compound  functional  result
Mo Σ9(114) grain boundary  DFT (r2SCAN)  specific grain-boundary energy 2.112 J/m²; grain-boundary free volume 0.292 Å
Σ = 19 (331) copper grain boundary  PET-MAD (a learned potential, grain ang: 24, relaxed ang: 16)  specific grain-boundary energy 0.907 J/m²; grain-boundary free volume 0.223 Å
Ru (112̄3) grain boundary  DFT (r2SCAN)  specific grain-boundary energy 1.868 J/m²; grain-boundary free volume 0.291 Å; RA 0.654 fΩ m²